| Crystal | Space group | System | Functional | Remark | CBM depth below vacuum [eV] | measured |
|---|---|---|---|---|---|---|
| 2H-ZnSe | - | (10-10) facet, thickness t = 6.9 Å | HSE06@PBE | - | 3.48 | ZnSe (F-43m): electron affinity = 3.9 eV |
| Al4P2AsSb | R3m | (11-20) surface, 6.0 Å film | PBE+D3(BJ) | - | 5.13 | - |
| α-quartz BeF2 | P3121 | (0001) facet, thickness t = 10.6 Å | HSE06@PBE | - | 2.12 | - |
| thortveitite-type Mg2As2O7 | - | (1 1 0) facet, thickness t = 15.5 Å | DFT-PBE | doubtful: the cells may differ in a second way, such as a distortion that only some of them made, so their differences needn't come from the stated change | 4.50 | - |